DFT results

Crystal	Case	Functional	Remark	Result
gaseous TiCl3(OCH2CF3)⁻	doublet, anion of: trichloro(2,2,2-trifluoroethoxo)titanium	ωB97X-D3(BJ)	-	highest Cl Hirshfeld spin population 0.04; Hirshfeld spin population on the 2,2,2-trifluoroethoxo ligand 0.01
gaseous BCl2(NHtBu)⁻	doublet, anion of: (tert-butylamino)dichloroborane	ωB97X-D3(BJ)	the ion is at best metastable	highest Cl Hirshfeld spin population 0.12; Hirshfeld spin population on the tert-butylamido ligand 0.16
gaseous MoFCl3⁺	doublet, cation of: trichlorofluoromolybdenum	ωB97X-D3(BJ)	-	highest Cl Hirshfeld spin population 0.09
gaseous MoCl4(NCMe)⁺	doublet, cation of: (acetonitrile)tetrachloromolybdenum	ωB97X-D3(BJ)	-	highest Cl Hirshfeld spin population 0.09; Hirshfeld spin population on the acetonitrile ligand 0.02
gaseous MoCl3(NEtMe)	name: trichloro(ethylmethylamido)molybdenum	ωB97X-D3(BJ)	-	highest Cl Hirshfeld spin population 0.17; Hirshfeld spin on the ethylmethylamide ligand 0.05
gaseous SiCl3(OiPr)⁻	doublet, anion of: trichloro(isopropoxy)silane	ωB97X-D3(BJ)	-	highest Cl Hirshfeld spin population 0.19; Hirshfeld fragment spin of the propan-2-olato ligand 0.03
gaseous MoCl4(PMe3)2⁺	doublet, cation of: tetrachlorobis(trimethylphosphine)molybdenum	ωB97X-D3(BJ)	-	highest Cl Hirshfeld spin population 0.05; Hirshfeld spin population on each trimethylphosphine ligand -0.01
gaseous GeCl3(NH2)⁺	doublet, cation of: aminotrichlorogermane	ωB97X-D3(BJ)	-	highest Cl Hirshfeld spin population 0.04; Hirshfeld spin on NH2 0.92
gaseous GaCl3(thf)⁺	doublet, cation of: trichloro(tetrahydrofuran)gallium	ωB97X-D3(BJ)	-	highest Cl Hirshfeld spin population 0.50; Hirshfeld spin population on the tetrahydrofuran ligand 0.00
gaseous HfCl3(O2CH)⁺	doublet, cation of: trichloro(formato)hafnium	ωB97X-D3(BJ)	-	highest Cl Hirshfeld spin population 0.50; Hirshfeld spin population on the formato ligand 0.00
gaseous AsCl2(NEt2)⁺	doublet, cation of: dichloro(diethylamino)arsine	ωB97X-D3(BJ)	the ion is at best metastable	highest Cl Hirshfeld spin population 0.05; Hirshfeld spin population of the diethylamido group 0.93
gaseous SiCl3(OCH2CF3)⁺	doublet, cation of: trichloro(2,2,2-trifluoroethoxy)silane	ωB97X-D3(BJ)	-	highest Cl Hirshfeld spin population 0.01; Hirshfeld spin population on the 2,2,2-trifluoroethoxo ligand 0.96
gaseous HfCl3(dmp)⁺	doublet, cation of: trichloro(3-dimethylaminopropyl)hafnium	ωB97X-D3(BJ)	-	highest Cl Hirshfeld spin population 0.04; Hirshfeld spin population on the 3-dimethylaminopropyl ligand 0.83
gaseous TaCl4(NSi2H6)⁻	doublet, anion of: tetrachloro(disilylamido)tantalum	ωB97X-D3(BJ)	-	highest Cl Hirshfeld spin population 0.06; Hirshfeld spin population on the disilylamido ligand 0.01
gaseous MoCl4(OtBu)	name: (tert-butoxo)tetrachloromolybdenum	ωB97X-D3(BJ)	-	highest Cl Hirshfeld spin population 0.06; Hirshfeld ρ<sub>spin</sub>(OtBu) -0.02
gaseous TaCl4(OH)⁺	doublet, cation of: tetrachloro(hydroxo)tantalum	ωB97X-D3(BJ)	-	highest Cl Hirshfeld spin population 0.55; Hirshfeld fragment spin population ρ<sub>spin</sub> of the hydroxo ligand 0.00
gaseous HfCl4(PMe3)⁺	doublet, cation of: tetrachloro(trimethylphosphine)hafnium	ωB97X-D3(BJ)	-	highest Cl Hirshfeld spin population 0.05; Hirshfeld spin on the P(CH3)3 fragment 0.82
gaseous WCl5(OH)⁻	doublet, anion of: pentachloro(hydroxo)tungsten	ωB97X-D3(BJ)	-	highest Cl Hirshfeld spin population 0.06; Hirshfeld fragment spin population ρ<sub>spin</sub> of the hydroxo ligand -0.01
gaseous TiCl3(OEt)⁻	doublet, anion of: trichloro(ethoxo)titanium	ωB97X-D3(BJ)	-	highest Cl Hirshfeld spin population 0.04; ethoxy group spin population (Hirshfeld) 0.01
gaseous BCl2(NSi2H6)⁻	doublet, anion of: dichloro(disilylamino)borane	ωB97X-D3(BJ)	the ion is at best metastable	highest Cl Hirshfeld spin population 0.11; Hirshfeld spin population on the disilylamido ligand 0.23
gaseous GaCl3(NHMe2)⁻	doublet, anion of: trichloro(dimethylamine)gallium	ωB97X-D3(BJ)	-	highest Cl Hirshfeld spin population 0.16; Hirshfeld spin population on the dimethylamine ligand 0.03
gaseous AsCl2Br⁻	doublet, anion of: bromodichloroarsine	ωB97X-D3(BJ)	-	highest Cl Hirshfeld spin population 0.09; Br Hirshfeld spin population 0.05
gaseous (SiCl3)2O⁻	doublet, anion of: hexachlorodisiloxane	ωB97X-D3(BJ)	-	highest Cl Hirshfeld spin population 0.19; lowest Hirshfeld atomic spin density among the Si atoms 0.01; highest Si Hirshfeld spin population 0.53; O Hirshfeld spin population 0.02
gaseous ZrCl3(StBu)⁺	doublet, cation of: (tert-butanethiolato)trichlorozirconium	ωB97X-D3(BJ)	-	highest Cl Hirshfeld spin population 0.01; Hirshfeld spin population on the tert-butanethiolato ligand 0.94